Simulation summary

Within PET-MAD-S 1.6 (machine-learned potential), neutral interstitial hydrogen in orthorhombic Ti<sub>2</sub>Si<sub>3</sub>C<sub>5</sub> (Imm2) (50-atom cell, from the pure elements) is found to have a ΔE<sub>f</sub> of 0.2 eV. A scandium-for-tungsten substitution in a sheet of WMo<sub>2</sub>S<sub>6</sub> (1 in 4) was studied in GGA-PBEsol, where its electron work function equals 5.9 eV. Within HSE06 hybrid DFT, a hafnium-for-titanium substitution in triclinic MnTiVSe<sub>4</sub> (P1) (1 in 4) is found to have a lattice parameter a of 7.171 Å, a lattice parameter b of 7.350 Å, a unit cell dimension c of 7.359 Å, an average nearest-neighbor distance at the 6-coordinate dopant site of 2.666 Å and a volume change per atom of 1.782 %. A cadmium-for-sodium substitution in rhombohedral sodium hydrogen difluoride (R-3m) (1 in 8) was studied in r2SCAN meta-GGA, where its lattice parameter a equals 3.473 Å, its unit cell dimension c equals 13.79 Å, its average nearest-neighbor distance at the 6-coordinate dopant site equals 2.514 Å and its volume change per atom equals 4.872 %. Within GGA-PBEsol, tetragonal IrNiCuAl<sub>2</sub>Ga (I4mm) is found to have a density of electronic states g(E) within roughly 0.4 eV on either side of the Fermi level of 0.296 states/eV per atom and a mixing enthalpy with respect to P4mm IrNiCuAl<sub>3</sub> and P4mm IrNiCuGa<sub>3</sub> of 20.80 meV per atom. Within DFT-LDA, CoNi3Mn4 (Im-3m) is found to have a total magnetic moment per atom of 2.2 μ_B/atom. tetragonal Cs<sub>2</sub>PoCl<sub>2</sub>Br<sub>4</sub>(101) (I4/mmm) (18.8 Å film) was studied in HSE06 hybrid DFT, where its computed E<sub>g</sub> (direct) equals 3.701 eV. rhombohedral zinc(II) oxide(11-20) (R3m) (4.8 Å film) was studied in r2SCAN+D3(BJ)-ATM, where its surface energy per unit area equals 1.3 J/m2.